DFT results

the orthorhombic Sc<sub>3</sub>Rh (010) surface (Pnma, #62) (t<sub>film</sub> = 12.6 Å) was studied in hybrid DFT (HSE06) (remark: doubtful: it includes the strain energy of another functional's geometry), where its surface energy equals 1.4 J/m².

the hexagonal ZrAgAl (10-10) surface (P-62m, #189) (t<sub>film</sub> = 17.6 Å) was studied in DFT (PBEsol), where its surface energy equals 2.0 J/m².

Within r²SCAN+SOC, the tetragonal RuRh<sub>2</sub>Pt (100) surface (I4/mmm, #139) (t<sub>film</sub> = 5.7 Å) (remark: doubtful: it includes the strain energy of another functional's geometry) is found to have a surface energy of 2.7 J/m².

Within DFT (r2SCAN), the (100) surface of Ag2AlBSe4 (I-4) (8.6 Å film) (remark: doubtful: it includes the strain energy of another functional's geometry) is found to have a surface energy of 0.7 J/m².

the trigonal CsCaSbBr<sub>6</sub> (11-20) surface (P312, #149) (t<sub>film</sub> = 3.7 Å) was studied in DFT (PBEsol), where its surface energy equals 0.2 J/m².

the monoclinic Fe<sub>3</sub>Si<sub>4</sub> (001) surface (C2/m, #12) (t<sub>film</sub> = 8.9 Å) was studied in DFT (r2SCAN) (remark: doubtful: it includes the strain energy of another functional's geometry), where its surface energy equals 1.6 J/m².

the trigonal Ta<sub>2</sub>NbC<sub>3</sub> (10-10) surface (P-3m1, #164) (t<sub>film</sub> = 10.9 Å) was studied in DFT (PBEsol), where its surface energy equals 3.7 J/m².

the tetragonal NbVB (100) surface (I4/mmm, #139) (t<sub>film</sub> = 9.9 Å) was studied in DFT (PBEsol), where its surface energy equals 3.5 J/m².

the tetragonal Co<sub>3</sub>Pt<sub>4</sub>Ni (100) surface (I4/mmm, #139) (t<sub>film</sub> = 7.5 Å) was studied in HISS (remark: doubtful: it includes the strain energy of another functional's geometry), where its surface energy equals 1.8 J/m².

the tetragonal Co<sub>3</sub>Cu (110) surface (P4/mmm, #123) (t<sub>film</sub> = 3.5 Å) was studied in MEAM (force field), where its surface energy equals 1.8 J/m².

Within PET-MAD-S 1.6 (machine-learned potential), the orthorhombic La<sub>2</sub>PtCuGe<sub>4</sub> (010) surface (Amm2, #38) (t<sub>film</sub> = 6.5 Å) is found to have a surface energy of 1.1 J/m².

Within DFT (PBEsol), the (100) surface of Ta3Mo (I4/mmm) (4.6 Å film) is found to have a surface energy of 2.8 J/m².

Within hybrid DFT (HSE06), the (100) surface of VRuAg2 (P4/nmm) (8.8 Å film) (remark: doubtful: it includes the strain energy of another functional's geometry) is found to have a surface energy of 1.7 J/m².

The (100) surface of Fe2PdNi2 (P4/mbm) (10.1 Å film) was studied in EAM (force field), where its surface energy equals 1.4 J/m².

The (001) surface of Au6Ag5Cu (Immm) (6.1 Å film) was studied in DFT (PBEsol), where its surface energy equals 1.2 J/m².

the L12 Pt<sub>3</sub>Ag (311) surface (t<sub>film</sub> = 3.6 Å) was studied in EAM (force field), where its surface energy equals 2.4 J/m².

the tetragonal Ti<sub>4</sub>AgAl<sub>5</sub> (110) surface (P4/mmm, #123) (t<sub>film</sub> = 4.0 Å) was studied in DFT (PBEsol), where its surface energy equals 1.7 J/m².

the rhombohedral InAl<sub>3</sub>Sb<sub>4</sub> (11-20) surface (R3m, #160) (t<sub>film</sub> = 11.1 Å) was studied in hybrid DFT (HSE06), where its surface energy equals 0.5 J/m².

the orthorhombic ScSi (001) surface (Pnma, #62) (t<sub>film</sub> = 5.3 Å) was studied in PET-MAD-S 1.6 (machine-learned potential), where its surface energy equals 1.8 J/m².

Within PET-OMat-S (machine-learned potential), the (100) surface of Gd2Te3 (Pnma) (11.9 Å film) is found to have a surface energy of 0.3 J/m².

the tetragonal HfZrN<sub>2</sub>O (100) surface (I4mm, #107) (t<sub>film</sub> = 8.0 Å) was studied in r²SCAN+SOC (remark: doubtful: it includes the strain energy of another functional's geometry), where its surface energy equals 1.2 J/m².

the orthorhombic TaCo<sub>6</sub>Al<sub>5</sub> (010) surface (Cmmm, #65) (t<sub>film</sub> = 12.2 Å) was studied in DFT (r2SCAN) (remark: doubtful), where its surface energy equals 2.1 J/m².

Within DFT (PBEsol), the tetragonal Mg<sub>2</sub>PdSn<sub>2</sub> (001) surface (I4<sub>1</sub>/amd, #141) (t<sub>film</sub> = 9.8 Å) is found to have a surface energy of 0.8 J/m².

The (110) surface of TaPt (P4/mmm) (17.8 Å film) was studied in DFT-LDA (remark: doubtful: it includes the strain energy of another functional's geometry), where its surface energy equals 3.3 J/m².

Within DFT (r2SCAN), the (0001) surface of Ni2CuSn4 (R-3m) (8.6 Å film) is found to have a surface energy of 0.9 J/m².

Within DFT (PBEsol), the clinopyroxene NaFeGe<sub>2</sub>O<sub>6</sub> (001) surface (t<sub>film</sub> = 5.3 Å) (remark: not the ground state) is found to have a surface energy of 1.0 J/m².

Within DFT (r2SCAN), the (110) surface of RuFe2Al3 (P4/mmm) (4.1 Å film) (remark: doubtful: it includes the strain energy of another functional's geometry) is found to have a surface energy of 1.8 J/m².

The (001) surface of Zr8Cu (I4/mmm) (8.4 Å film) was studied in hybrid DFT (HSE06) (remark: doubtful: it includes the strain energy of another functional's geometry), where its surface energy equals 1.4 J/m².

Within r²SCAN+SOC, the trigonal Y<sub>2</sub>ZrRh<sub>3</sub> (10-10) surface (P-3m1, #164) (t<sub>film</sub> = 16.3 Å) (remark: doubtful: it includes the strain energy of another functional's geometry) is found to have a surface energy of 1.4 J/m².

the tetragonal ZrTiGe (001) surface (I4/mmm, #139) (t<sub>film</sub> = 22.3 Å) was studied in r²SCAN+SOC, where its surface energy equals 1.7 J/m².

Within hybrid DFT (HSE06), the orthorhombic SrZn<sub>2</sub>Al<sub>5</sub> (010) surface (Immm, #71) (t<sub>film</sub> = 14.6 Å) (remark: doubtful: it includes the strain energy of another functional's geometry) is found to have a surface energy of 0.9 J/m².

the tetragonal CoCu<sub>8</sub> (001) surface (I4/mmm, #139) (t<sub>film</sub> = 7.1 Å) was studied in hybrid DFT (HSE06) (remark: doubtful: it includes the strain energy of another functional's geometry), where its surface energy equals 1.4 J/m².